cubic Al3Zr (zirconium trialuminide) [Pm-3m], randomly distributed Zr_Al substitutional defects, 5.8 per 100 lattice sites, or 8% of the Al sites by PBEsol => typical nearest-neighbour Zr–Zr separation 3.01 Å, typical dNN(Zr→Al) 2.85 Å, typical nearest-neighbour Al–Al separation 2.88 Å
RuF5 + N2H4 → Ru(NH2NH)F4 + HF (gas-phase protonolysis) by transition-state theory with Eckart tunneling on ωB97M-V//ωB97X-D3(BJ) (remark: this method missed its lab check on rates; in ωB97M-V at 300 °C it's limited by collisions, so only an upper bound; needs a change of spin, so may be far slower; overstated, as the saddle lies below the reactants) => log10 of the high-pressure-limit rate constant (cm³ molecule⁻¹ s⁻¹) at 100 °C on the quartet surface -9.4, log10 of the high-pressure-limit rate constant (cm³ molecule⁻¹ s⁻¹) at 200 °C on the quartet surface -9.3, log10 of the high-pressure-limit rate constant (cm³ molecule⁻¹ s⁻¹) at 300 °C on the quartet surface -9.3, log10 of the high-pressure-limit rate constant (cm³ molecule⁻¹ s⁻¹) at 400 °C on the quartet surface -9.2